DFT results

crystal, space group, case, functional, "in-plane normal stress in the [001] direction at the highest stress (tensile positive, compressive negative) [GPa]", tension-positive in-plane direct stress at right angles to [001] at the highest stress reached [GPa], min. B-As distance at max. stress (neighbors defined at zero strain) [Å], maximum B–As bond length at peak stress (bonds as defined in the unstrained crystal) [Å]
BAs, F-43m, "in biaxial tension in (110), equal strains in the plane, free along its normal", r2SCAN, 28.8, 25.6, 2.13, 2.43